According to DFT-r2SCAN, indium tantalate in Pnc2 has an a-axis length of 5.237 angstrom, a unit cell dimension b of 4.804 angstrom and a unit cell dimension c of 5.774 angstrom.